Relaxed structures from a DFT study of Zn on Ga's site at the perfect screw dislocation in GaAs (F-43m)

They can include metastable forms and reference structures, such as a clean host or a free molecule. Learned potentials proposed many of the starting structures, and made any amorphous part.

The defect in the dipole's cell (As288Ga287Zn, charge +1), relaxed in r2SCAN:
576
Lattice="21.2493 -19.6576 2.0034 20.655 19.6576 -2.0062 0 0 16.0337" pbc="T T T"
Ga 30.107 10.237 -0.982
As 27.775 9.471 -0.763
Ga 13.838 6.887 -0.671
As 13.843 9.341 -0.74
As 25.46 6.194 -0.567
Ga 16.155 10.179 -0.592
Ga 23.122 10.264 -0.57
As 16.152 12.635 -0.556
Ga 25.43 13.559 -0.598
As 18.509 6.125 -0.501
Ga 20.817 6.969 -0.487
As 20.809 9.423 -0.528
As 23.114 12.72 -0.509
Ga 18.462 13.477 -0.471
Ga 18.536 3.674 -0.356
As 18.438 15.931 -0.324
Ga 20.739 16.785 -0.297
Ga 16.427 0.381 -0.041
Ga 40.732 0.404 0.026
As 20.664 19.234 -0.033
Ga 5.793 0.482 0.111
As 25.716 -3.648 0.412
Ga 14.123 -2.954 0.384
As 5.69 2.921 0.386
Ga 35.992 3.617 0.412
Ga 28.05 -2.851 0.521
As 33.667 2.76 0.568
Ga 8.006 3.693 0.623
As 11.854 -3.882 0.692
As 8.01 6.159 0.739
Ga 11.812 -6.296 0.768
As 30.4 -6.947 0.857
Ga 31.292 6.95 0.888
As 10.335 9.397 0.992
As 31.291 9.407 0.968
As 9.461 -6.968 1.113
Ga 10.33 6.935 1.07
Ga 32.702 -6.132 1.208
As 28.947 6.227 1.19
Ga 12.664 10.173 1.213
As 32.672 -3.631 1.31
As 12.727 2.783 1.334
Ga 28.896 3.799 1.288
Ga 26.613 10.284 1.285
As 15.017 6.09 1.379
Ga 24.294 7.005 1.449
As 17.323 9.379 1.428
As 24.294 9.458 1.418
As 26.616 12.743 1.358
Ga 14.978 13.453 1.432
Ga 7.042 -2.768 1.525
Ga 15.03 3.632 1.525
As 21.986 6.16 1.526
Ga 17.33 6.923 1.479
Ga 19.635 10.219 1.476
As 19.625 12.674 1.526
Ga 21.934 13.516 1.52
As 4.741 -3.639 1.581
Ga 35.017 -2.917 1.586
As 26.623 2.925 1.583
As 10.714 -0.569 1.661
As 19.707 2.852 1.685
Ga 22.005 3.706 1.669
As 21.9 15.968 1.678
As 34.86 -0.472 1.914
Ga 12.947 0.368 1.921
As 17.501 -0.453 2.029
As 24.373 -0.395 1.996
Ga 2.287 0.439 2.001
Ga 19.791 0.405 1.977
Ga 37.204 0.379 2.007
Ga 26.635 0.492 1.979
As 6.961 -0.333 2.094
As 20.01 -16.805 2.287
Ga 22.315 -15.952 2.305
As 22.199 -3.69 2.299
Ga 17.57 -2.904 2.28
Ga 24.501 -2.841 2.349
As 22.286 -13.499 2.443
As 19.923 -6.986 2.446
As 15.269 -3.752 2.405
As 37.165 2.819 2.375
Ga 4.537 3.729 2.407
Ga 17.631 -12.74 2.484
Ga 24.598 -12.664 2.52
As 17.621 -10.282 2.539
Ga 19.936 -9.443 2.493
Ga 15.28 -6.206 2.538
Ga 22.233 -6.145 2.454
As 15.312 -13.578 2.577
As 24.593 -10.206 2.553
As 26.909 -6.909 2.624
Ga 10.612 -2.915 2.611
Ga 26.907 -9.367 2.689
As 29.264 -3.629 2.67
As 9.177 3.011 2.725
Ga 32.48 3.64 2.729
Ga 12.967 -9.477 2.751
As 12.968 -7.029 2.769
Ga 29.241 -6.108 2.81
As 32.483 6.102 2.818
Ga 30.112 10.245 3.028
Ga 9.078 0.606 3.069
As 11.523 6.105 3.142
As 33.916 -7.029 3.2
Ga 8.289 -6.099 3.183
As 30.147 2.969 3.17
Ga 11.525 3.638 3.234
Ga 13.84 6.915 3.339
Ga 27.781 7.003 3.253
As 13.831 9.377 3.269
As 27.784 9.459 3.254
As 8.315 -3.63 3.359
Ga 31.56 -2.898 3.414
As 25.463 6.195 3.446
Ga 16.15 10.19 3.414
Ga 23.117 10.257 3.439
As 16.143 12.647 3.448
Ga 25.425 13.551 3.403
As 18.501 6.114 3.507
Ga 20.81 6.96 3.522
As 20.805 9.415 3.478
As 23.111 12.711 3.497
Ga 18.455 13.485 3.537
As 36.214 -3.747 3.568
Ga 3.546 -2.833 3.645
As 16.217 2.809 3.589
Ga 25.464 3.746 3.594
Ga 38.519 -2.902 3.695
As 23.171 2.888 3.694
Ga 18.525 3.658 3.653
As 18.426 15.941 3.683
Ga 20.729 16.793 3.714
Zn 29.824 0.735 3.842
As 38.454 -0.45 3.942
As 3.39 -0.395 3.987
As 20.957 -0.425 4.002
As 27.769 -0.403 4.01
Ga 16.263 0.371 3.972
Ga 23.232 0.44 3.974
Ga 40.75 0.405 3.995
As 20.642 19.241 3.987
As 13.937 -0.484 4.072
Ga 5.657 0.438 4.074
Ga 33.893 0.38 4.087
As 23.483 -16.771 4.285
Ga 18.827 -15.997 4.32
As 18.735 -3.727 4.298
Ga 21.033 -2.874 4.273
Ga 18.76 -6.181 4.444
As 25.665 -3.671 4.421
Ga 14.078 -2.928 4.39
As 5.712 2.905 4.395
Ga 35.992 3.642 4.445
As 18.8 -13.543 4.468
As 25.762 -13.476 4.531
Ga 21.114 -12.701 4.456
As 21.101 -10.246 4.5
Ga 23.415 -9.411 4.54
As 16.452 -7.021 4.527
As 23.398 -6.955 4.486
Ga 27.962 -2.828 4.517
As 31.688 -0.581 4.483
Ga 14.151 -12.759 4.63
Ga 16.459 -9.474 4.56
Ga 25.71 -6.125 4.584
As 33.686 2.795 4.628
Ga 28.076 -12.66 4.705
As 14.147 -10.309 4.704
As 28.076 -10.208 4.715
As 11.745 -3.664 4.678
Ga 7.999 3.829 4.684
Ga 11.759 -6.148 4.769
As 7.989 6.251 4.763
Ga 30.402 -9.435 4.947
As 30.412 -6.979 4.871
Ga 31.286 6.937 4.89
As 10.34 9.405 5.004
As 31.288 9.397 4.973
As 9.451 -6.949 5.129
Ga 10.334 6.947 5.077
Ga 32.767 -6.316 5.209
As 28.962 6.164 5.217
As 32.815 -3.901 5.3
Ga 28.957 3.704 5.288
Ga 12.668 10.169 5.259
Ga 26.603 10.287 5.286
As 12.721 2.733 5.372
As 15.011 6.072 5.382
As 17.321 9.376 5.431
As 24.289 9.454 5.427
As 26.6 12.739 5.367
Ga 7.061 -2.811 5.498
Ga 15.027 3.608 5.54
As 21.982 6.158 5.534
Ga 17.324 6.917 5.486
Ga 24.29 7 5.459
Ga 19.634 10.219 5.481
As 19.628 12.676 5.529
Ga 14.985 13.439 5.456
Ga 21.94 13.522 5.524
As 4.747 -3.655 5.581
Ga 35.08 -2.955 5.599
As 26.639 2.914 5.592
Ga 9.042 0.553 5.674
As 19.704 2.851 5.692
Ga 22.002 3.706 5.677
As 21.911 15.977 5.679
As 35.161 -0.503 5.937
Ga 26.625 0.471 5.94
As 17.498 -0.461 5.976
As 6.834 -0.391 6.025
As 24.358 -0.394 6.031
Ga 2.282 0.44 6.044
Ga 19.778 0.403 5.954
Ga 37.399 0.383 6.018
Ga 12.852 0.327 6.135
As 20.007 -16.807 6.288
Ga 22.312 -15.96 6.306
As 22.193 -3.691 6.318
Ga 17.559 -2.909 6.274
As 22.287 -13.506 6.449
As 15.261 -3.762 6.386
Ga 24.491 -2.838 6.367
As 37.202 2.816 6.377
Ga 4.534 3.727 6.388
Ga 17.634 -12.731 6.498
Ga 24.598 -12.668 6.529
Ga 19.935 -9.44 6.505
As 19.921 -6.985 6.46
Ga 15.276 -6.215 6.533
Ga 22.23 -6.146 6.468
As 15.319 -13.563 6.602
As 17.622 -10.276 6.553
As 24.586 -10.215 6.56
As 26.895 -6.942 6.624
As 29.224 -3.679 6.63
Ga 12.961 -9.482 6.725
Ga 26.905 -9.399 6.692
As 12.959 -7.028 6.716
As 9.172 2.865 6.657
Ga 29.217 -6.137 6.804
Ga 10.611 -3.016 6.824
Ga 32.435 3.639 6.76
As 32.462 6.103 6.835
As 31.704 -0.657 7
Ga 30.106 10.235 7.032
As 10.698 -0.592 7.084
As 11.508 6.097 7.146
Ga 8.268 -6.108 7.202
Ga 31.573 -3.079 7.203
Ga 11.48 3.635 7.21
Ga 27.767 7.021 7.232
As 27.775 9.466 7.248
As 33.92 -7.038 7.275
As 30.122 2.852 7.28
Ga 13.839 6.882 7.347
As 13.845 9.336 7.279
As 8.272 -3.652 7.398
Ga 16.156 10.175 7.425
Ga 23.119 10.267 7.445
Ga 25.428 13.562 7.414
As 18.507 6.125 7.515
As 25.46 6.186 7.45
Ga 20.815 6.969 7.529
As 20.807 9.424 7.487
As 16.155 12.631 7.461
As 23.112 12.722 7.507
Ga 18.464 13.475 7.546
As 36.226 -3.764 7.606
Ga 3.561 -2.823 7.645
As 16.239 2.816 7.606
Ga 25.475 3.734 7.598
Ga 38.524 -2.908 7.719
As 23.17 2.89 7.7
Ga 18.535 3.673 7.662
As 18.442 15.929 7.694
Ga 20.742 16.786 7.721
Ga 33.847 0.324 7.873
As 38.474 -0.46 8.011
As 3.487 -0.38 8
As 20.907 -0.422 8.014
As 27.774 -0.399 7.989
Ga 16.428 0.381 7.976
Ga 23.188 0.443 7.982
Ga 40.751 0.405 8.037
As 20.668 19.234 7.986
As 14.188 -0.505 8.06
Ga 5.791 0.482 8.127
As 23.476 -16.768 8.295
Ga 18.845 -15.985 8.331
As 18.715 -3.723 8.306
Ga 21.013 -2.871 8.281
Ga 29.992 0.544 8.292
As 25.69 -3.665 8.423
Ga 14.123 -2.955 8.4
As 5.69 2.921 8.402
Ga 35.989 3.615 8.434
As 18.812 -13.535 8.475
As 25.765 -13.475 8.542
Ga 21.122 -12.696 8.462
As 21.108 -10.242 8.507
Ga 23.42 -9.407 8.55
As 16.437 -7.015 8.538
As 23.407 -6.952 8.494
Ga 18.748 -6.178 8.453
Ga 28 -2.82 8.513
Ga 14.133 -12.745 8.643
Ga 16.447 -9.471 8.571
Ga 25.72 -6.12 8.586
As 33.68 2.735 8.597
Ga 8.005 3.691 8.64
Ga 28.072 -12.639 8.749
As 14.124 -10.283 8.714
As 28.076 -10.19 8.741
As 11.854 -3.883 8.709
Ga 11.812 -6.297 8.785
As 8.01 6.157 8.756
As 30.406 -6.962 8.874
Ga 31.286 6.963 8.899
Ga 30.409 -9.426 8.96
As 10.337 9.392 9.011
As 31.292 9.417 8.986
As 9.46 -6.969 9.128
Ga 10.33 6.931 9.088
Ga 32.723 -6.188 9.231
As 28.942 6.25 9.206
Ga 12.669 10.157 9.239
As 32.723 -3.711 9.325
Ga 28.95 3.826 9.259
Ga 26.609 10.293 9.29
As 12.727 2.783 9.352
As 15.017 6.089 9.398
As 17.323 9.379 9.447
As 24.293 9.461 9.432
As 26.614 12.75 9.37
Ga 7.041 -2.767 9.541
Ga 15.029 3.632 9.543
As 21.985 6.162 9.542
Ga 17.33 6.923 9.497
Ga 24.293 7.007 9.459
Ga 19.635 10.219 9.494
As 19.625 12.674 9.545
Ga 14.985 13.44 9.454
Ga 21.934 13.517 9.538
As 4.739 -3.637 9.597
Ga 35.049 -2.941 9.603
As 26.663 2.91 9.589
As 10.714 -0.569 9.676
As 19.706 2.853 9.704
Ga 22.004 3.708 9.683
As 21.9 15.969 9.698
As 34.944 -0.491 9.911
Ga 12.947 0.368 9.938
Ga 26.614 0.446 9.94
As 24.346 -0.395 10.019
Ga 2.29 0.44 10.02
Ga 19.781 0.408 10.006
Ga 37.259 0.378 10.014
As 17.495 -0.453 10.053
As 6.959 -0.333 10.111
As 20.016 -16.804 10.301
Ga 22.318 -15.95 10.321
As 22.193 -3.692 10.316
Ga 17.568 -2.904 10.3
As 15.269 -3.751 10.424
Ga 24.49 -2.837 10.358
As 37.186 2.818 10.384
Ga 4.538 3.73 10.424
As 22.288 -13.498 10.46
Ga 17.631 -12.74 10.502
Ga 24.599 -12.663 10.537
Ga 19.935 -9.443 10.51
As 19.921 -6.988 10.463
Ga 22.23 -6.146 10.471
As 15.314 -13.581 10.596
As 17.621 -10.283 10.556
As 24.594 -10.205 10.569
As 26.909 -6.911 10.634
Ga 15.28 -6.204 10.556
As 29.266 -3.635 10.645
Ga 10.613 -2.913 10.627
Ga 26.907 -9.368 10.705
As 9.177 3.011 10.742
Ga 32.485 3.655 10.718
Ga 12.968 -9.473 10.768
As 12.969 -7.025 10.786
Ga 29.238 -6.109 10.816
As 32.483 6.115 10.829
Ga 30.034 0.615 10.883
Ga 30.112 10.257 11.041
Ga 9.077 0.606 11.085
As 33.926 -7.05 11.232
Ga 8.289 -6.097 11.197
As 30.134 3.022 11.221
As 11.523 6.105 11.161
Ga 27.767 7.041 11.247
Ga 11.525 3.637 11.253
As 13.832 9.374 11.296
As 27.779 9.486 11.264
As 8.315 -3.628 11.375
Ga 31.575 -2.958 11.36
Ga 13.841 6.913 11.361
Ga 16.152 10.188 11.435
Ga 25.426 13.551 11.419
As 18.501 6.115 11.525
As 25.463 6.199 11.455
Ga 20.81 6.962 11.537
As 20.806 9.417 11.496
Ga 23.118 10.258 11.454
As 16.144 12.645 11.473
As 23.112 12.712 11.514
As 36.226 -3.761 11.593
As 16.216 2.81 11.607
Ga 25.474 3.746 11.565
Ga 18.456 13.484 11.558
Ga 38.528 -2.907 11.716
Ga 3.546 -2.833 11.663
As 23.178 2.895 11.706
Ga 18.524 3.661 11.671
As 18.425 15.939 11.709
Ga 20.728 16.792 11.736
As 27.935 -0.325 11.931
As 38.466 -0.455 11.967
As 3.389 -0.394 12.007
As 20.963 -0.42 12.029
Ga 16.26 0.373 11.994
Ga 23.237 0.448 11.994
Ga 33.96 0.376 12.034
Ga 40.759 0.405 12.019
As 20.639 19.24 12.014
As 13.935 -0.482 12.091
Ga 5.656 0.439 12.092
As 31.731 -0.584 12.209
As 23.485 -16.77 12.302
Ga 18.841 -15.993 12.335
As 18.74 -3.724 12.318
Ga 21.039 -2.87 12.293
As 25.693 -3.64 12.421
Ga 14.079 -2.925 12.408
As 5.712 2.907 12.412
Ga 36.017 3.647 12.449
As 18.807 -13.538 12.484
As 25.763 -13.474 12.548
Ga 21.12 -12.694 12.472
As 21.107 -10.238 12.516
As 16.455 -7.018 12.545
As 23.412 -6.941 12.5
Ga 18.764 -6.178 12.462
Ga 27.99 -2.769 12.477
Ga 14.154 -12.753 12.643
Ga 16.462 -9.471 12.577
Ga 23.422 -9.4 12.556
Ga 25.727 -6.103 12.592
As 33.711 2.791 12.601
Ga 28.077 -12.659 12.722
As 14.149 -10.304 12.72
As 28.076 -10.205 12.731
As 11.745 -3.66 12.695
Ga 7.999 3.831 12.701
Ga 11.76 -6.143 12.785
As 7.989 6.253 12.78
As 30.41 -6.975 12.882
Ga 31.293 6.961 12.893
Ga 30.402 -9.432 12.963
As 10.338 9.411 13.021
As 31.292 9.416 12.987
As 9.452 -6.94 13.145
Ga 10.334 6.951 13.094
Ga 32.762 -6.312 13.225
Ga 28.916 3.801 13.247
As 28.952 6.235 13.213
As 32.804 -3.891 13.302
Ga 12.663 10.182 13.28
Ga 26.602 10.292 13.305
As 12.721 2.733 13.39
As 15.012 6.072 13.402
As 24.29 9.455 13.443
As 26.6 12.742 13.386
Ga 7.062 -2.81 13.515
As 21.983 6.161 13.55
Ga 17.325 6.917 13.505
Ga 24.291 7.001 13.469
As 17.323 9.376 13.451
Ga 19.636 10.219 13.5
As 19.63 12.675 13.548
Ga 14.978 13.446 13.475
Ga 21.942 13.521 13.543
As 4.747 -3.655 13.598
Ga 35.076 -2.965 13.611
As 26.639 2.947 13.592
Ga 15.027 3.608 13.559
Ga 9.042 0.554 13.691
As 19.706 2.853 13.707
Ga 22.003 3.71 13.685
As 21.913 15.976 13.697
As 35.145 -0.506 13.943
Ga 26.714 0.506 13.88
As 17.501 -0.459 13.996
As 6.834 -0.39 14.042
As 24.434 -0.381 14.023
Ga 19.782 0.405 13.976
Ga 37.393 0.381 14.036
Ga 2.28 0.439 14.067
Ga 12.85 0.328 14.154
As 20.014 -16.806 14.306
Ga 22.316 -15.958 14.324
As 22.217 -3.678 14.334
Ga 17.562 -2.906 14.292
As 15.264 -3.758 14.403
Ga 24.524 -2.828 14.377
As 37.205 2.816 14.391
Ga 4.534 3.728 14.406
As 22.29 -13.503 14.466
Ga 17.642 -12.725 14.512
Ga 24.601 -12.664 14.546
Ga 19.943 -9.433 14.521
As 19.932 -6.977 14.477
Ga 15.28 -6.21 14.55
Ga 22.244 -6.135 14.483
As 15.326 -13.558 14.613
As 17.629 -10.271 14.569
As 24.589 -10.209 14.577
As 26.897 -6.933 14.637
As 29.21 -3.668 14.619
Ga 12.966 -9.472 14.739
Ga 26.907 -9.392 14.707
As 12.962 -7.021 14.732
As 31.704 -0.613 14.744
As 9.172 2.866 14.674
Ga 32.513 3.668 14.709
Ga 29.218 -6.132 14.815
Ga 10.611 -3.015 14.842
As 32.469 6.123 14.837
As 10.697 -0.591 15.103
Ga 8.268 -6.106 15.22
Ga 31.533 -3.04 15.174
As 30.125 3.045 15.23
Ga 11.48 3.637 15.227
As 11.508 6.099 15.162
As 33.909 -7.019 15.299
Ga 27.766 7.029 15.257
As 8.273 -3.651 15.416
Ga 29.799 0.693 15.386
As 36.209 -3.756 15.631
As 16.241 2.816 15.623
Ga 25.46 3.744 15.601
Ga 38.511 -2.906 15.74
Ga 3.562 -2.825 15.664
As 23.167 2.891 15.712
Ga 33.83 0.372 15.862
As 38.446 -0.459 16.042
As 3.489 -0.382 16.019
As 20.939 -0.417 16.021
As 27.797 -0.398 16.049
Ga 23.233 0.444 15.984
As 14.187 -0.505 16.076
As 23.476 -16.768 16.315
Ga 18.85 -15.984 16.347
As 18.726 -3.718 16.321
Ga 21.027 -2.866 16.295
As 18.814 -13.533 16.492
Ga 21.125 -12.693 16.479
As 21.112 -10.238 16.524
As 23.417 -6.943 16.511
Ga 18.754 -6.173 16.468
As 25.766 -13.474 16.559
Ga 16.453 -9.466 16.587
Ga 23.426 -9.4 16.567
As 16.442 -7.01 16.554
Ga 25.733 -6.111 16.606
Ga 14.145 -12.733 16.654
As 14.129 -10.275 16.728
Ga 28.073 -12.635 16.766
As 28.077 -10.185 16.757
Ga 30.409 -9.416 16.976
